DFT results

When orthorhombic NaBr·H₂O (Pmma) is calculated with r2SCAN+rVV10 shifted to the HSE06 gap, the refractive index at 589 nm (along a) is 1.57, the refractive index at 589 nm (along b) is 1.63 and the refractive index at 589 nm (along c) is 1.64.
When Zn4In2Ga5 (C2/m) is calculated with r²SCAN, the quadrupole coupling size (In) is 39.4 MHz and the highest NQR line (In) is 6.36 MHz.
When tetragonal CrFePt₂ intermetallic (I4̄m2) is calculated with r²SCAN, the mean Bader charge (Cr) is 1.01 e, the mean Bader charge (Fe) is 0.70 e and the mean Bader charge (Pt) is -0.85 e.
When orthorhombic Ag2 O5 Se1 (Pnnm) is calculated with r2SCAN shifted to the HSE06 gap, the refractive index at 589 nm (along a) is 0.09, the refractive index at 589 nm (along b) is 1.40 and the refractive index at 589 nm (along c) is 3.79.
When rhombohedral KErIn₂I₆ (potassium erbium indium iodide) (R3) is calculated with HSE06 (remark: 4f levels left out), the calculated band gap is 3.38 eV.
When orthorhombic La₁₂Ag₅In intermetallic (Immm) is calculated with r²SCAN, the resistivity times mean free path along worst axis is 35.4 ×10⁻¹⁶ Ω m² and the spin polarisation of current is 0.0 %.
We ran r2SCAN+U on monoclinic PuTi₂O₆ (plutonium titanium oxide) (C2/m) and found that its magnetisation is 0.42 T.
When hexagonal Mg₂Pd₃Sn₃ intermetallic (P6₃/mcm) is calculated with r²SCAN, the states at Fermi level with spin-orbit coupling is 0.36 per eV per atom.
When Pb3CrO6 (Cmc21) is calculated with r2SCAN+rVV10 shifted to the HSE06 gap, the refractive index at long wavelengths is 2.39, the electronic permittivity is 5.72, the refractive index at 589 nm is 2.67, the birefringence at long wavelengths is 0.133, the birefringence at 589 nm is 0.282 and the onset of direct absorption at 1 per μm is 2.31 eV.
We ran r²SCAN on CaNiSiN (P4/nmm) and found that its colour CIELAB (L*) is 65, its colour CIELAB (a*) is -1, its colour CIELAB (b*) is 4 and its colour CIELAB (C*) is 4.
When tetragonal VCoNiZn intermetallic (P4mm) is calculated with r²SCAN, the volume is 11.8 Å³ per atom.
We ran HSE06 on monoclinic Na₂ZrS₃ (sodium zirconium sulfide) (C2/m) and found that its calculated band gap is 2.71 eV.
When BaLa4Ti4O15 (P3c1) is calculated with r²SCAN, the elastic constant (C11) is 293 GPa, the elastic constant (C12) is 117 GPa, the elastic constant (C13) is 88.3 GPa, the elastic constant (C33) is 215 GPa, the elastic constant (C44) is 66.9 GPa and the elastic constant (C14) is -20.7 GPa.
We ran r2SCAN+rVV10 on orthorhombic C₃H₆O₂ (Pnma) and found that its energy of formation is -0.46 eV per atom.
When CoPTe (Pca21) is calculated with r²SCAN, the field gradient Vzz (Co) is -3.73 ×10²¹ V/m², the field gradient's asymmetry (Co) is 0.17, the quadrupole coupling size (Co) is 37.9 MHz, the highest NQR line (Co) is 8.10 MHz, the field gradient Vzz (P) is 8.48 ×10²¹ V/m² and the field gradient's asymmetry (P) is 0.10.
We ran r²SCAN on orthorhombic Ca₂Zn₃In₅ intermetallic (Ibam) and found that its permittivity at 633 nm (ε1) is -4.3 and its permittivity at 633 nm (ε2) is 30.